formula & space group & case & method & result \\
\hline
orthorhombic AlFeHf & Cmcm, No. 63 & - & DFT (r2SCAN) & bulk modulus B 130 GPa \\
tetragonal WMgSrBaO₆ & P4/nmm, No. 129 & - & hybrid DFT (HSE06) & theoretical direct gap E_g^dir 4.32 eV \\
MoBr2Cl2 & P2/c & - & hybrid DFT (HSE06) & theoretical direct gap E_g^dir 1.08 eV \\
tetragonal Mg₂CoH₅ (magnesium cobalt hydride) & I4mm, No. 107 & (100) surface plane, spin polarization neglected & DFT (r2SCAN) & surface formation energy 0.8 J m⁻² \\